Relaxed structures from a DFT study of Mg on Hf's site next to a vacancy of O in HfO2 (P21/c)

They can include metastable forms and reference structures, such as a clean host or a free molecule. Learned potentials proposed many of the starting structures, and made any amorphous part.

A periodic cell (Hf47MgO95, charge -2), relaxed in HSE06:
143
Lattice="-4.2489 10.3633 -5.2169 4.2489 10.3633 5.2169 11.0918 -5.1816 -5.2374" pbc="T T T"
Mg 7.828 5.387 -8.916
O 6.133 6.494 -7.921
O 6.669 9.021 -7.733
O 8.478 0.865 -7.043
O 3.344 6.037 -7.04
O 8.493 6.059 -6.987
O 8.478 11.241 -7.036
Hf 5.135 4.955 -6.787
Hf 5.093 10.133 -6.762
Hf 7.313 7.511 -6.351
Hf 7.267 2.377 -6.341
Hf 2.195 7.539 -6.31
O 9.004 -1.703 -6.028
O 9.001 3.441 -6.041
O 3.899 3.472 -6.024
O -1.197 8.634 -6.032
O 3.912 8.632 -6.032
O 9.025 8.65 -6.038
O 10.774 -3.855 -5.429
O 5.729 1.254 -5.352
O 10.846 1.261 -5.35
O 0.639 6.418 -5.34
O 5.746 6.439 -5.317
O 10.86 6.443 -5.346
O 0.627 11.614 -5.343
O 5.734 11.626 -5.348
O 10.853 11.601 -5.344
O 6.236 3.935 -5.151
O 1.11 9.107 -5.113
O 6.213 9.121 -5.118
O 8.026 1.729 -4.41
O 2.937 6.902 -4.415
O 8.039 6.923 -4.406
O -2.192 12.116 -4.435
O 2.934 12.084 -4.427
O 8.043 12.099 -4.42
Hf 4.654 2.813 -4.159
Hf 9.75 2.805 -4.158
Hf 9.765 7.986 -4.158
Hf 9.812 -2.442 -4.138
Hf -0.472 8.015 -4.119
Hf 4.663 7.987 -4.149
Hf -0.518 13.144 -4.148
Hf 4.648 13.17 -4.146
Hf 9.796 13.211 -4.119
Hf 6.891 0.204 -3.701
Hf 11.98 0.217 -3.714
Hf 1.752 5.396 -3.694
Hf 6.872 5.408 -3.712
Hf 11.983 5.395 -3.717
Hf 1.753 10.575 -3.697
Hf 6.879 10.59 -3.72
Hf 11.996 10.581 -3.717
Hf 6.881 15.766 -3.698
O 8.601 -0.886 -3.422
O 3.478 4.313 -3.42
O 8.589 4.322 -3.433
O -1.592 9.469 -3.396
O 3.488 9.499 -3.425
O 8.6 9.509 -3.431
O 3.467 14.674 -3.423
O 8.599 14.69 -3.437
O 5.312 1.334 -2.737
O 10.415 1.331 -2.742
O 0.192 6.52 -2.719
O 5.305 6.52 -2.721
O 10.41 6.516 -2.741
O 0.206 11.702 -2.725
O 5.311 11.699 -2.74
O 10.45 11.721 -2.743
O 5.285 16.877 -2.737
O 5.787 -1.345 -2.505
O 0.668 3.847 -2.495
O 5.789 3.847 -2.522
O 10.888 3.846 -2.513
O 0.725 9.029 -2.494
O 5.793 9.027 -2.503
O 10.895 9.029 -2.512
O 0.67 14.218 -2.489
O 5.775 14.209 -2.506
O 2.512 0.866 -1.825
O 7.614 0.856 -1.806
O 7.609 6.048 -1.812
O 2.504 6.057 -1.808
O 12.714 6.058 -1.833
O 2.518 11.243 -1.817
O 7.616 11.233 -1.816
O 2.49 16.417 -1.808
Hf -0.947 10.142 -1.559
Hf 4.219 -0.223 -1.53
Hf -0.9 4.956 -1.513
Hf 4.219 4.961 -1.528
Hf 9.335 4.969 -1.539
Hf 4.224 10.147 -1.537
Hf 9.331 10.145 -1.54
Hf -0.894 15.329 -1.517
Hf 4.205 15.334 -1.53
Hf 1.321 2.344 -1.053
Hf 6.433 2.373 -1.096
Hf 11.564 2.384 -1.092
Hf 1.32 7.565 -1.089
Hf 6.433 7.553 -1.09
Hf 11.564 7.561 -1.098
Hf 1.319 12.733 -1.091
Hf 6.447 12.747 -1.097
Hf 1.303 17.948 -1.059
O 3.046 3.471 -0.822
O 8.155 3.459 -0.824
O 13.234 3.5 -0.817
O 3.049 8.648 -0.805
O 8.156 8.641 -0.82
O 3.044 13.823 -0.805
O 4.866 6.438 -0.113
O 9.981 6.441 -0.129
O 4.884 11.617 -0.131
O 0.239 3.942 0.117
O 5.357 3.924 0.097
O 10.454 3.932 0.102
O 0.228 9.101 0.113
O 5.356 9.104 0.109
O 10.458 9.11 0.101
O 0.25 14.28 0.118
O 5.354 14.279 0.112
O 0.214 19.455 0.126
O 2.064 6.911 0.805
O 7.177 6.899 0.793
O 12.283 6.909 0.791
O 2.08 12.071 0.794
O 7.19 12.083 0.792
O 2.079 17.251 0.797
Hf 3.779 7.999 1.093
Hf 8.9 7.983 1.075
Hf 3.793 13.164 1.087
Hf 5.989 5.393 1.526
Hf 6.008 10.581 1.517
O 2.621 4.339 1.8
O 2.608 9.494 1.81
O 7.729 9.489 1.792
O 2.611 14.661 1.808
O 4.434 6.532 2.5
O 4.452 11.687 2.468
O 4.923 9.041 2.722
Hf 3.363 10.16 3.734

A periodic cell (Hf47MgO95, charge +2), relaxed in HSE06:
143
Lattice="-4.2489 10.3633 -5.2169 4.2489 10.3633 5.2169 11.0918 -5.1816 -5.2374" pbc="T T T"
Mg 7.328 5.347 -8.997
O 6.133 6.562 -7.88
O 6.621 3.844 -7.722
O 6.653 9.069 -7.75
O 8.734 6.194 -7.556
O 8.489 11.246 -7.064
O 8.483 0.895 -7.04
O 3.363 6.048 -7.046
Hf 5.081 4.966 -6.752
Hf 5.076 10.166 -6.772
Hf 2.24 7.575 -6.35
Hf 7.282 2.4 -6.342
Hf 7.242 7.602 -6.346
O 8.985 3.608 -6.12
O 9.026 -1.711 -6.043
O 3.887 3.48 -5.992
O 3.931 8.648 -6.025
O 9.003 8.64 -6.044
O -1.264 8.771 -5.838
O 10.901 -3.861 -5.375
O 10.838 1.272 -5.369
O 0.638 6.442 -5.353
O 5.741 1.257 -5.344
O 5.739 6.441 -5.311
O 10.899 6.436 -5.315
O 0.603 11.615 -5.29
O 5.731 11.605 -5.347
O 10.887 11.606 -5.336
O 6.208 3.916 -5.105
O 1.148 9.086 -5.13
O 6.249 9.063 -5.14
O 8.166 6.691 -4.683
O 8.063 1.738 -4.467
O 8.06 12.042 -4.457
O 2.941 6.868 -4.429
O 2.94 12.062 -4.426
Hf 9.762 2.81 -4.157
Hf -0.343 7.813 -4.241
Hf 9.752 7.973 -4.164
Hf 9.777 -2.384 -4.145
Hf 4.656 2.777 -4.138
Hf 4.652 7.959 -4.126
Hf 4.659 13.17 -4.144
Hf 9.757 13.172 -4.145
Hf -0.409 13.171 -4.032
Hf 6.881 0.223 -3.721
Hf 11.985 0.21 -3.714
Hf 1.819 5.35 -3.692
Hf 6.871 5.381 -3.716
Hf 12.021 5.398 -3.667
Hf 1.782 10.58 -3.709
Hf 6.873 10.572 -3.713
Hf 11.974 10.578 -3.7
O -2.095 11.696 -3.733
Hf 6.878 15.76 -3.721
O 8.589 -0.865 -3.435
O 8.573 4.269 -3.407
O 3.438 9.441 -3.4
O 8.542 9.4 -3.402
O 3.456 14.657 -3.395
O 8.581 14.668 -3.421
O 3.448 4.213 -3.323
O 10.419 1.354 -2.757
O 5.3 1.322 -2.714
O 0.262 6.475 -2.731
O 5.287 6.473 -2.71
O 10.429 6.522 -2.74
O 0.264 11.702 -2.659
O 5.299 11.675 -2.74
O 10.411 11.688 -2.737
O 5.312 16.878 -2.736
O 0.354 9.05 -2.618
O 5.79 -1.325 -2.514
O 0.655 3.828 -2.522
O 5.786 3.841 -2.477
O 10.898 3.858 -2.525
O 5.773 9.005 -2.518
O 10.901 9.043 -2.516
O 0.678 14.22 -2.476
O 5.785 14.195 -2.522
O 7.669 6.136 -1.908
O 7.632 11.249 -1.855
O 2.479 0.896 -1.758
O 7.623 0.894 -1.837
O 2.509 5.997 -1.776
O 12.745 6.061 -1.816
O 2.501 11.198 -1.797
O 2.531 16.479 -1.784
Hf 4.233 15.323 -1.565
Hf 4.212 -0.199 -1.509
Hf 4.21 4.907 -1.469
Hf -0.926 4.976 -1.527
Hf 9.335 4.969 -1.546
Hf 4.227 10.136 -1.526
Hf 9.33 10.138 -1.536
Hf -0.904 15.336 -1.508
Hf -0.795 10.218 -1.402
Hf 1.236 2.413 -1.18
Hf 6.443 2.373 -1.086
Hf 11.554 2.377 -1.106
Hf 1.337 7.515 -1.078
Hf 6.438 7.544 -1.095
Hf 11.553 7.563 -1.1
Hf 6.449 12.725 -1.1
Hf 1.372 12.751 -1.066
Hf 1.301 17.973 -1.043
O 8.127 3.498 -0.788
O 13.24 3.474 -0.817
O 3.013 8.636 -0.816
O 8.12 8.689 -0.766
O 3.061 13.831 -0.815
O 2.978 3.351 -0.653
O 4.877 6.421 -0.106
O 9.991 6.441 -0.131
O 4.88 11.621 -0.128
O 0.261 3.926 0.101
O 5.332 3.911 0.149
O 10.46 3.916 0.09
O 0.265 9.108 0.097
O 5.333 9.098 0.11
O 10.463 9.107 0.096
O 0.221 14.268 0.126
O 5.367 14.3 0.096
O 0.182 19.454 0.095
O 2.07 6.88 0.77
O 7.205 6.867 0.766
O 12.311 6.898 0.78
O 7.202 12.033 0.783
O 2.09 12.089 0.809
O 2.062 17.367 0.896
Hf 3.786 7.98 1.086
Hf 8.901 7.993 1.077
Hf 3.795 13.173 1.059
Hf 6.013 5.426 1.545
Hf 6.008 10.563 1.528
O 2.595 4.266 1.836
O 2.619 9.473 1.825
O 2.625 14.708 1.782
O 7.684 9.436 1.885
O 4.435 6.521 2.508
O 4.438 11.691 2.461
O 4.928 9.03 2.727
Hf 3.369 10.14 3.719

A periodic cell (Hf47MgO95, charge +1, net moment 1 μB), relaxed in HSE06:
143
Lattice="-4.2489 10.3633 -5.2169 4.2489 10.3633 5.2169 11.0918 -5.1816 -5.2374" pbc="T T T"
Mg 7.442 5.388 -8.94
O 6.082 6.543 -7.91
O 6.617 3.821 -7.721
O 6.671 9.03 -7.733
O 8.542 6.056 -7.282
O 8.501 11.238 -7.066
O 8.481 0.869 -7.033
O 3.353 6.027 -7.037
Hf 5.094 4.96 -6.762
Hf 5.105 10.139 -6.759
Hf 7.316 7.502 -6.378
Hf 7.294 2.39 -6.336
Hf 2.242 7.559 -6.343
O 9.014 3.519 -6.098
O 9.017 -1.715 -6.045
O 3.896 3.462 -6.005
O 3.928 8.637 -6.035
O 9.023 8.631 -6.035
O -1.257 8.766 -5.852
O 10.829 -3.861 -5.375
O 10.843 1.252 -5.359
O 5.742 1.255 -5.343
O 0.633 6.435 -5.341
O 5.754 6.427 -5.327
O 10.875 6.448 -5.314
O 0.633 11.617 -5.323
O 5.734 11.614 -5.346
O 10.888 11.607 -5.339
O 6.219 3.913 -5.107
O 1.149 9.085 -5.134
O 6.231 9.084 -5.123
O 8.114 6.794 -4.537
O -2.028 11.792 -4.478
O 8.062 12.048 -4.451
O 8.059 1.732 -4.444
O 2.942 6.876 -4.437
O 2.93 12.07 -4.416
Hf 9.766 2.806 -4.159
Hf -0.35 7.824 -4.232
Hf 9.768 -2.406 -4.139
Hf 4.663 2.783 -4.144
Hf 4.664 7.973 -4.142
Hf 9.751 7.99 -4.143
Hf -0.394 13.197 -4.12
Hf 4.656 13.165 -4.142
Hf 9.771 13.182 -4.139
Hf 6.895 0.215 -3.715
Hf 11.98 0.196 -3.709
Hf 1.813 5.358 -3.683
Hf 6.871 5.385 -3.71
Hf 12.012 5.391 -3.678
Hf 1.753 10.582 -3.707
Hf 6.869 10.572 -3.716
Hf 11.981 10.579 -3.697
Hf 6.872 15.753 -3.714
O 8.603 -0.868 -3.428
O 3.478 4.263 -3.373
O 8.589 4.29 -3.421
O 3.423 9.445 -3.401
O 8.557 9.441 -3.401
O 3.463 14.67 -3.402
O 8.569 14.659 -3.425
O 5.314 1.318 -2.725
O 10.429 1.335 -2.749
O 0.252 6.492 -2.72
O 5.304 6.498 -2.725
O 10.425 6.519 -2.733
O 0.196 11.724 -2.697
O 5.29 11.677 -2.737
O 10.414 11.679 -2.739
O 5.304 16.875 -2.729
O 0.289 9.086 -2.641
O 5.794 -1.336 -2.515
O 0.67 3.829 -2.5
O 5.793 3.837 -2.489
O 10.901 3.847 -2.519
O 5.763 9.018 -2.507
O 10.902 9.039 -2.515
O 0.688 14.232 -2.487
O 5.778 14.192 -2.515
O 7.64 6.088 -1.852
O 2.519 0.904 -1.775
O 7.632 0.872 -1.822
O 2.52 6.048 -1.799
O 12.731 6.051 -1.812
O 2.468 11.2 -1.806
O 7.619 11.241 -1.838
O 2.524 16.475 -1.772
Hf 4.224 15.318 -1.554
Hf 4.234 -0.211 -1.519
Hf 4.224 4.947 -1.503
Hf -0.913 4.955 -1.52
Hf 9.338 4.966 -1.542
Hf 4.21 10.14 -1.53
Hf 9.331 10.149 -1.534
Hf -0.895 15.32 -1.511
Hf -0.912 10.277 -1.417
Hf 1.276 2.379 -1.107
Hf 6.462 2.366 -1.102
Hf 11.564 2.371 -1.101
Hf 1.31 7.537 -1.071
Hf 6.442 7.552 -1.093
Hf 11.55 7.559 -1.098
Hf 6.448 12.727 -1.094
Hf 1.349 12.755 -1.074
Hf 1.296 17.98 -1.04
O 8.148 3.475 -0.8
O 13.255 3.468 -0.815
O 2.996 8.652 -0.807
O 8.131 8.676 -0.778
O 3.056 13.819 -0.815
O 3.021 3.454 -0.743
O 4.878 6.436 -0.109
O 9.977 6.437 -0.127
O 4.871 11.618 -0.122
O 0.26 3.912 0.118
O 5.362 3.929 0.13
O 10.463 3.917 0.094
O 0.254 9.111 0.104
O 5.327 9.104 0.111
O 10.464 9.108 0.096
O 0.237 14.278 0.124
O 5.36 14.295 0.103
O 0.203 19.47 0.111
O 2.069 6.871 0.767
O 7.194 6.892 0.785
O 12.279 6.907 0.789
O 7.194 12.046 0.793
O 2.083 12.088 0.808
O 2.055 17.379 0.906
Hf 3.778 7.985 1.087
Hf 8.907 7.989 1.077
Hf 3.8 13.168 1.077
Hf 6.015 5.432 1.546
Hf 6.004 10.565 1.527
O 2.582 4.222 1.831
O 2.618 9.479 1.827
O 2.634 14.707 1.78
O 7.693 9.444 1.871
O 4.432 6.525 2.503
O 4.456 11.691 2.486
O 4.93 9.035 2.731
Hf 3.367 10.152 3.735

A periodic cell (Hf47MgO95), relaxed in HSE06:
143
Lattice="-4.2489 10.3633 -5.2169 4.2489 10.3633 5.2169 11.0918 -5.1816 -5.2374" pbc="T T T"
Mg 7.531 5.506 -8.966
O 6.096 6.553 -7.916
O 6.622 3.814 -7.725
O 6.676 9.035 -7.732
O 8.503 5.98 -7.137
O 8.483 0.857 -7.033
O 3.36 6.028 -7.039
O 8.49 11.24 -7.049
Hf 5.117 4.964 -6.778
Hf 5.105 10.144 -6.763
Hf 7.324 7.499 -6.372
Hf 7.306 2.387 -6.344
Hf 2.243 7.555 -6.342
O 9.043 3.469 -6.102
O 9.039 8.618 -6.055
O 9.004 -1.71 -6.048
O 3.907 3.465 -6.025
O 3.928 8.635 -6.04
O -1.253 8.766 -5.858
O 10.771 -3.861 -5.398
O 10.844 1.261 -5.364
O 5.746 1.256 -5.35
O 0.632 6.428 -5.344
O 5.75 6.428 -5.33
O 10.871 6.456 -5.306
O 0.629 11.602 -5.332
O 5.737 11.62 -5.348
O 10.893 11.621 -5.342
O 6.229 3.917 -5.116
O 1.15 9.078 -5.135
O 6.226 9.095 -5.124
O 8.083 6.851 -4.484
O -2.161 12.006 -4.456
O 8.053 1.736 -4.435
O 2.936 6.88 -4.435
O 2.929 12.069 -4.418
O 8.062 12.071 -4.439
Hf 4.668 2.79 -4.157
Hf 9.767 2.801 -4.162
Hf -0.344 7.82 -4.234
Hf 9.777 -2.401 -4.147
Hf 4.661 7.978 -4.145
Hf 9.753 7.998 -4.141
Hf -0.535 13.133 -4.144
Hf 4.652 13.167 -4.149
Hf 9.794 13.202 -4.142
Hf 6.893 0.215 -3.712
Hf 11.98 0.202 -3.712
Hf 1.811 5.345 -3.677
Hf 6.872 5.392 -3.713
Hf 12.011 5.399 -3.678
Hf 1.738 10.588 -3.714
Hf 6.872 10.582 -3.723
Hf 11.989 10.582 -3.697
Hf 6.875 15.756 -3.714
O 8.602 -0.864 -3.429
O 3.494 4.278 -3.394
O 8.601 4.309 -3.442
O 3.42 9.453 -3.408
O 8.57 9.469 -3.418
O 3.456 14.666 -3.407
O 8.576 14.671 -3.435
O 5.313 1.324 -2.733
O 10.424 1.338 -2.748
O 0.25 6.485 -2.724
O 5.306 6.508 -2.728
O 10.417 6.525 -2.732
O 0.164 11.696 -2.7
O 5.29 11.684 -2.743
O 10.418 11.679 -2.744
O 5.302 16.873 -2.73
O 0.299 9.068 -2.64
O 5.791 -1.34 -2.518
O 0.675 3.822 -2.5
O 5.8 3.84 -2.501
O 10.901 3.848 -2.518
O 5.762 9.024 -2.513
O 10.9 9.04 -2.514
O 0.678 14.222 -2.476
O 5.775 14.197 -2.521
O 2.536 0.891 -1.861
O 7.623 0.869 -1.816
O 12.717 6.046 -1.81
O 2.521 6.053 -1.799
O 7.627 6.069 -1.84
O 2.46 11.208 -1.814
O 7.615 11.236 -1.838
O 2.517 16.468 -1.773
Hf 4.212 15.315 -1.558
Hf 4.228 -0.212 -1.537
Hf -0.894 4.94 -1.52
Hf 4.235 4.948 -1.504
Hf 9.336 4.966 -1.546
Hf 4.206 10.144 -1.539
Hf 9.333 10.153 -1.538
Hf -0.89 15.329 -1.518
Hf -0.907 10.266 -1.4
Hf 1.328 2.322 -1.051
Hf 6.441 2.374 -1.093
Hf 11.569 2.378 -1.097
Hf 1.308 7.54 -1.079
Hf 6.437 7.55 -1.094
Hf 11.549 7.562 -1.096
Hf 6.452 12.734 -1.104
Hf 1.34 12.763 -1.08
Hf 1.298 17.985 -1.049
O 3.031 3.469 -0.796
O 8.149 3.468 -0.81
O 13.265 3.47 -0.818
O 2.993 8.659 -0.815
O 8.136 8.662 -0.798
O 3.056 13.815 -0.814
O 4.867 6.437 -0.111
O 9.974 6.433 -0.13
O 4.873 11.621 -0.132
O 0.239 3.935 0.114
O 5.348 3.919 0.117
O 10.461 3.922 0.093
O 0.255 9.12 0.108
O 5.324 9.1 0.096
O 10.455 9.109 0.096
O 0.239 14.288 0.128
O 5.363 14.29 0.099
O 0.225 19.491 0.106
O 2.056 6.898 0.77
O 7.183 6.877 0.782
O 12.268 6.921 0.796
O 2.081 12.092 0.81
O 7.204 12.051 0.766
O 2.06 17.38 0.904
Hf 3.777 7.989 1.083
Hf 8.899 7.976 1.07
Hf 3.808 13.162 1.089
Hf 5.985 5.399 1.534
Hf 6.01 10.574 1.511
O 2.611 4.313 1.811
O 7.696 9.43 1.846
O 2.615 9.484 1.818
O 2.635 14.701 1.778
O 4.432 6.528 2.5
O 4.452 11.673 2.478
O 4.931 9.03 2.718
Hf 3.371 10.16 3.728

A periodic cell (Hf47MgO95, charge -1, net moment 1 μB), relaxed in HSE06:
143
Lattice="-4.2489 10.3633 -5.2169 4.2489 10.3633 5.2169 11.0918 -5.1816 -5.2374" pbc="T T T"
Mg 7.653 5.435 -8.92
O 6.11 6.536 -7.924
O 6.612 3.808 -7.723
O 6.67 9.032 -7.733
O 8.494 6.012 -7.073
O 8.471 0.854 -7.035
O 3.35 6.041 -7.033
O 8.481 11.238 -7.043
Hf 5.115 4.976 -6.786
Hf 5.095 10.137 -6.763
Hf 7.322 7.503 -6.368
Hf 7.297 2.382 -6.347
Hf 2.203 7.551 -6.317
O 9.042 3.444 -6.094
O 9.03 8.632 -6.052
O 9 -1.709 -6.041
O 3.907 3.469 -6.03
O 3.907 8.642 -6.032
O -1.226 8.7 -5.938
O 10.769 -3.86 -5.411
O 5.739 1.258 -5.353
O 10.846 1.259 -5.356
O 0.61 6.448 -5.328
O 5.741 6.433 -5.332
O 10.859 6.444 -5.346
O 0.632 11.615 -5.343
O 5.734 11.624 -5.349
O 10.869 11.618 -5.345
O 6.227 3.924 -5.118
O 1.118 9.102 -5.107
O 6.215 9.107 -5.124
O 8.056 6.885 -4.452
O 8.046 1.731 -4.434
O 2.931 6.894 -4.424
O -2.176 12.047 -4.446
O 2.933 12.08 -4.425
O 8.056 12.08 -4.436
Hf 4.658 2.805 -4.157
Hf 9.765 2.802 -4.16
Hf 9.755 7.99 -4.154
Hf 9.789 -2.418 -4.145
Hf -0.414 7.944 -4.138
Hf 4.659 7.986 -4.149
Hf -0.531 13.135 -4.149
Hf 4.648 13.174 -4.145
Hf 9.794 13.208 -4.147
Hf 6.889 0.215 -3.709
Hf 11.98 0.21 -3.714
Hf 1.771 5.377 -3.686
Hf 6.868 5.399 -3.714
Hf 11.994 5.396 -3.701
Hf 1.751 10.588 -3.706
Hf 6.875 10.585 -3.723
Hf 11.986 10.584 -3.708
Hf 6.868 15.763 -3.706
O 8.597 -0.874 -3.425
O 3.479 4.299 -3.41
O 8.592 4.311 -3.441
O 3.458 9.48 -3.416
O 8.579 9.481 -3.426
O 3.459 14.674 -3.41
O 8.566 14.673 -3.433
O 5.311 1.333 -2.738
O 10.418 1.337 -2.746
O 0.207 6.499 -2.72
O 5.303 6.515 -2.728
O 10.41 6.517 -2.743
O 0.184 11.686 -2.726
O 5.301 11.695 -2.743
O 10.414 11.678 -2.748
O 5.291 16.88 -2.727
O 5.783 -1.336 -2.503
O 0.666 3.833 -2.498
O 5.788 3.847 -2.507
O 10.893 3.846 -2.514
O 0.571 9.022 -2.531
O 5.777 9.027 -2.51
O 10.894 9.029 -2.515
O 0.669 14.214 -2.485
O 5.77 14.209 -2.51
O 2.521 0.882 -1.847
O 7.62 0.872 -1.818
O 12.71 6.048 -1.82
O 2.506 6.057 -1.806
O 7.617 6.06 -1.83
O 2.491 11.23 -1.816
O 7.613 11.235 -1.83
O 2.495 16.442 -1.786
Hf 4.217 -0.212 -1.528
Hf -0.899 4.947 -1.517
Hf 4.221 4.956 -1.517
Hf 9.333 4.968 -1.545
Hf 4.216 10.147 -1.538
Hf -0.918 10.192 -1.493
Hf 9.332 10.151 -1.542
Hf -0.894 15.33 -1.521
Hf 4.202 15.334 -1.535
Hf 6.436 2.378 -1.097
Hf 11.562 2.378 -1.096
Hf 1.314 7.556 -1.085
Hf 6.434 7.552 -1.094
Hf 11.552 7.559 -1.098
Hf 1.325 12.746 -1.088
Hf 6.449 12.744 -1.103
Hf 1.302 17.973 -1.053
Hf 1.318 2.33 -1.049
O 3.032 3.47 -0.808
O 8.149 3.47 -0.814
O 13.253 3.479 -0.817
O 3.023 8.655 -0.81
O 8.143 8.652 -0.808
O 3.044 13.822 -0.807
O 4.865 6.44 -0.115
O 9.972 6.437 -0.13
O 4.875 11.624 -0.133
O 0.236 3.937 0.114
O 5.348 3.925 0.107
O 10.456 3.928 0.098
O 0.243 9.11 0.117
O 5.341 9.106 0.098
O 10.453 9.111 0.101
O 0.239 14.288 0.12
O 5.353 14.295 0.104
O 0.222 19.481 0.095
O 2.061 6.906 0.793
O 7.177 6.889 0.789
O 12.27 6.915 0.794
O 2.072 12.086 0.803
O 7.194 12.07 0.774
O 2.055 17.338 0.87
Hf 3.777 7.995 1.086
Hf 8.895 7.984 1.073
Hf 3.796 13.167 1.087
Hf 5.984 5.396 1.53
Hf 6.007 10.581 1.51
O 2.612 4.322 1.805
O 2.61 9.491 1.812
O 7.709 9.462 1.82
O 2.619 14.685 1.791
O 4.43 6.528 2.498
O 4.447 11.68 2.472
O 4.929 9.035 2.712
Hf 3.368 10.163 3.725

A periodic cell (Hf47MgO95), relaxed in HSE06:
143
Lattice="-4.2489 10.3633 -5.2169 4.2489 10.3633 5.2169 11.0918 -5.1816 -5.2374" pbc="T T T"
Hf 7.537 5.49 -8.975
O 6.144 6.552 -7.974
O 6.68 3.876 -7.744
O 6.65 9.029 -7.735
O 8.523 5.959 -7.189
O 8.474 0.856 -7.019
O 3.376 6.045 -7.046
O 8.487 11.234 -7.049
Hf 5.087 10.146 -6.754
Hf 5.054 4.947 -6.738
Hf 7.32 2.383 -6.324
Hf 2.187 7.572 -6.301
Hf 7.336 7.551 -6.328
O 9.017 -1.704 -6.053
O 9.043 3.486 -6.096
O 9.045 8.622 -6.053
O 3.899 3.454 -6.024
O 3.945 8.63 -6.043
O -1.275 8.813 -5.812
O 10.81 -3.887 -5.357
O 10.841 1.277 -5.355
O 0.686 6.386 -5.364
O 5.772 6.426 -5.365
O 10.856 11.647 -5.359
O 5.744 1.255 -5.344
O 10.884 6.458 -5.312
O 0.604 11.616 -5.32
O 5.735 11.604 -5.341
O 1.202 9.104 -5.159
O 6.212 3.912 -5.118
O 6.258 9.079 -5.129
O 8.103 6.847 -4.496
O 8.046 1.743 -4.437
O 2.979 6.871 -4.44
O -2.156 11.954 -4.449
O 2.917 12.059 -4.417
O 8.048 12.072 -4.435
Hf 9.725 -2.31 -4.177
Hf 9.769 2.798 -4.152
Mg -0.355 7.762 -4.24
Hf 4.656 7.981 -4.15
Hf 9.76 13.151 -4.156
Hf 4.648 2.791 -4.133
Hf 9.779 8.012 -4.139
Hf -0.467 13.159 -4.128
Hf 4.629 13.163 -4.138
Hf 6.853 0.231 -3.704
Hf 11.994 0.217 -3.719
Hf 1.765 5.402 -3.708
Hf 6.879 5.388 -3.715
Hf 12.008 5.407 -3.681
Hf 1.707 10.524 -3.721
Hf 6.862 10.573 -3.706
Hf 12.021 10.624 -3.716
Hf 6.876 15.761 -3.71
O 8.584 -0.833 -3.434
O 3.473 4.275 -3.398
O 8.6 4.306 -3.434
O 3.446 9.46 -3.411
O 8.574 9.473 -3.424
O 3.467 14.664 -3.406
O 8.61 14.678 -3.43
O 5.308 1.338 -2.724
O 10.425 1.34 -2.743
O 0.251 6.469 -2.704
O 5.323 6.51 -2.745
O 10.427 6.523 -2.735
O 0.149 11.695 -2.705
O 5.29 11.689 -2.731
O 10.418 11.713 -2.732
O 5.315 16.876 -2.745
O 5.784 -1.334 -2.527
O 0.684 3.815 -2.507
O 5.799 3.849 -2.499
O 10.9 3.848 -2.505
O 5.775 9.03 -2.512
O 10.888 9.034 -2.509
O 0.429 9.08 -2.546
O 0.682 14.208 -2.497
O 5.793 14.204 -2.51
O 2.528 0.911 -1.852
O 7.64 6.078 -1.851
O 7.622 0.878 -1.821
O 2.54 6.078 -1.822
O 12.736 6.055 -1.817
O 2.462 11.208 -1.807
O 7.621 11.241 -1.843
O 2.539 16.468 -1.803
Hf -0.868 4.993 -1.554
Hf 4.214 -0.256 -1.477
Hf 4.219 4.958 -1.53
Hf 9.334 4.963 -1.537
Hf 4.193 10.135 -1.532
Hf 9.336 10.153 -1.538
Hf -0.872 15.348 -1.528
Hf 4.249 15.331 -1.528
Hf -0.821 10.217 -1.393
Hf 1.339 2.363 -1.106
Hf 6.434 2.363 -1.084
Hf 11.549 2.372 -1.1
Hf 1.291 7.551 -1.137
Hf 6.442 7.555 -1.1
Hf 11.548 7.569 -1.106
Hf 6.427 12.719 -1.095
Hf 1.359 12.759 -1.088
Hf 1.406 17.96 -1.006
O 3.024 3.47 -0.777
O 8.145 3.468 -0.806
O 13.266 3.456 -0.821
O 3.003 8.65 -0.814
O 8.14 8.674 -0.794
O 3.058 13.828 -0.808
O 4.882 6.435 -0.129
O 9.992 6.433 -0.134
O 4.866 11.604 -0.118
O 0.243 3.94 0.104
O 5.341 3.918 0.119
O 10.462 3.915 0.102
O 0.252 9.122 0.136
O 5.333 9.088 0.104
O 10.464 9.109 0.096
O 0.244 14.308 0.115
O 5.368 14.255 0.109
O 0.216 19.519 0.13
O 2.063 6.884 0.764
O 7.2 6.873 0.765
O 12.29 6.918 0.786
O 7.204 12.03 0.765
O 2.082 12.089 0.808
O 2.031 17.338 0.877
Hf 3.781 7.964 1.075
Hf 8.904 7.985 1.075
Hf 3.805 13.165 1.089
Hf 6.011 5.406 1.523
Hf 6.012 10.556 1.528
O 2.594 4.276 1.818
O 2.61 9.473 1.815
O 2.631 14.689 1.788
O 7.684 9.412 1.871
O 4.439 6.493 2.477
O 4.44 11.675 2.496
O 4.92 9.016 2.736
Hf 3.354 10.129 3.679
